DFT results

r2SCAN gives Al3Ga2N5 [R3m, no. 160] a reciprocal of the direction-averaged inverse hole effective mass of 0.591 m_0.